Calculations on zirconium on the osmium site (Zr_Os) in OsAl [Pm-3m] with r²SCAN yield a net Bader charge of zirconium of 1.34 e, a local magnetic moment on Zr of 0 μB, a trace of the relaxation volume tensor of 9.8 Å³, a minimum Zr-Al distance of 2.77 angstrom and a minimum Zr-Os distance of 2.92 angstrom. Calculations on IrCl₃* → IrCl₂* + Cl* on Ir(111) already carrying 21.3 × 10¹⁴ B adatoms/cm² (surface cell area 1.03 nm²) with r2SCAN+rVV10//rev-vdW-DF2 (remark: the same calculation in rev-vdW-DF2 missed its lab check on clean surfaces' barriers; the barrier may be too high, as the path starts above the reactants' lowest state; the saddle has no imaginary mode on a rigid slab; the surface itself rearranges; the search may have missed a lower arrangement of the layer) yield a transition-state energy referenced to the vapour-phase reactant of -5.54 eV. Calculations on the reaction CuI* + Al* → AlI* + Cu* on Al-terminated θ-CuAl2(001) precovered with 15.7 Al per nm² (1.46 nm² cell) with harmonic transition-state theory on rev-vdW-DF2 (remark: this method missed its lab check on clean surfaces' barriers; the surface itself rearranges; it may split as it lands; the barrier may be too low, as DFT didn't follow the whole path; DFT didn't follow the whole path) yield a log10 of the forward rate constant in site⁻¹ s⁻¹ at 200 °C and unit coverages of 8.5, a log10 of the forward rate constant in site⁻¹ s⁻¹ at 300 °C and unit coverages of 9.2 and a log10 of the forward rate constant in site⁻¹ s⁻¹ at 400 °C and unit coverages of 9.7. With PBEsol ΔSCF on r2SCAN+rVV10 geometries, we obtain for a surface W atom (bonded to 10 W, and to Cl and Sn of the adsorbate; 0.1 Å above the adsorbate-free surface's top heavy atom; one of 2 alike) beside reacted SnCl4 (split into Sn (on W) and 4 × Cl (on W)) on bare W(110) (coverage 0.88 per nm²) (remark: its lab check passed, but had no case like this; other products may be lower) a W 4f7/2 binding energy (referenced to the Fermi level, calibrated to one measured line) of 31.23 eV and a W 4f7/2 core-level shift with respect to the substrate line of -0.16 eV. With HSE06, we obtain for the sulfur-selenium pair (S_Si–Se_Si) in elemental silicon (total magnetic moment 1 μB for q = +1 and 0 μB for q = 0) (remark: depends on the cell's size; such barriers missed their lab check, and real ones can be far lower) a Marcus activation energy for electron capture by the defect in charge state +1 of 0.19 eV. Calculations on Cd on Ga's site next to a vacancy of P in zinc-blende GaP [F-43m] (charge +1, spin 1/2, about Cs symmetry, nucleus: Ga with 4 P at 2.36 to 2.39 Å, 3.7 Å from the atom with the most spin, mean of 2 alike) with HSE06 (remark: this charge is never the stable one; the isotropic part lacks core polarization) yield an A_iso(⁶⁹Ga) of 24.2 MHz and a dipolar hyperfine coupling T(⁶⁹Ga) (A∥ = A_iso + 2T) of 1.74 MHz. Calculations on an I atom (bonded to 3 Cu of the surface; one of 3 alike) of reacted GaI3 (split into GaI (on Cu) and 2 × I (on Cu)) on adsorbate-free Cu(111) (adsorbed at an areal density of 1.14/nm²) with RPBE ΔSCF on r2SCAN+rVV10 geometries (remark: not checked against measurements; other products may be lower) yield a BE(I 3d5/2) + Φ(adsorbate-free surface) − BE(I 3d5/2, I bonded to Ga in GaI3 gas) of -2.35 eV. Calculations on an O atom (bonded to 3 In and 1 Zn; 2.72 Å from the defect) at interstitial H (charge -1; as H on metal; nearest metals In at 1.8 Å, In at 1.9 Å, Zn at 2.6 Å, In at 3.2 Å and Zn at 3.5 Å) in indium zinc oxide (amorphous, 2 In per 1 Zn) with HSE06 on r2SCAN geometries (remark: such values missed their lab check; a learned potential made the glass; usually not the lowest form at this charge) yield a ¹⁷O quadrupolar coupling constant C_Q of 4.41 MHz. Calculations on an O atom (neighbours Zn at 2.05 Å (which has 4 O), In at 2.19 Å (5 O), In at 2.22 Å (6 O), In at 2.30 Å (5 O), Zn at 2.33 Å (5 O)) in indium zinc oxide (amorphous, 1 In per 2 Zn) (defect-free, melt-quenched sample 1, broadened by 1 eV, energy scale aligned to the experimental peak of ZnO) with LAK with a full core hole on r2SCAN geometries (remark: not checked against measurements; a learned potential made the glass) yield an O K-edge absorption intensity at the top of peak 1 of 3 (as a cross section) of 1.14 Mb, an O K-edge XAS intensity at the top of peak 2 of 3 (as a cross section) of 0.66 Mb and an O K-edge absorption cross section at the 3rd of 3 peaks of 0.59 Mb. With r2SCAN+rVV10, we obtain for an antiparallel bilayer of MgCl2 on GaS sliding from AbbA BaC to AbbA CbA stacking (sites lettered from the bottom, anions in capitals, strained to a common lattice) (remark: not checked against measurements) an a of 3.588 angstrom, an equibiaxial strain in the GaS layer of 0.32 %, an equibiaxial strain in the MgCl2 layer of -0.69 %, a change in electrostatic potential difference across the slab (vacuum above minus vacuum below) of 17.0 mV, a switchable 2D polarisation (half the magnitude of the change in vertical dipole per unit area) of 0.075 pC/m and an interlayer binding energy (in AbbA BaC stacking) of 12.80 meV/Å². Calculations on NF3 on clean GaAs(110) (associative (non-dissociative) adsorption at 0.74 nm⁻²) with rev-vdW-DF2//r2SCAN+rVV10 (remark: the same calculation in r2SCAN+rVV10 missed its lab check; at best metastable, as a reacted form is lower in r2SCAN+rVV10) yield an E_ads (negative for stable adsorption) of -0.14 eV. With r2SCAN on r2SCAN+rVV10 geometries, we obtain for a C atom (bonded to 3 H and C; 2.3 Å above the adsorbate-free surface's top heavy atom) of intact adsorbed AlEt3 on bare monoclinic ZrO2(-111) (coverage 0.75 per nm²) a net Bader charge of the carbon atom in the ground state of 0.06 e, a final-state Bader charge of C, including the core-hole charge of -1.07 e and an adsorbate Bader electron gain in the core-hole state (overstates charge transfer) of 0.09.